Compound; Space group; Method; Lowest optical phonon frequency at Γ (imaginary shown as negative) [cm-1]
Cu2SnCl6; R-3; vdW-DF-cx; 30.65